DFT results

Ta₄WC₅, (100)-cut slab, about 14 Å thick ({211} on the underlying cubic axes), with V for the outermost Ta; DFT-r2SCAN (remark: doubtful); vacuum work function: 4.52 eV
Sr4Sb2N (I4/mmm), (100) surface, 7.5 Å film; DFT-HSE06; vacuum work function: 3.20 eV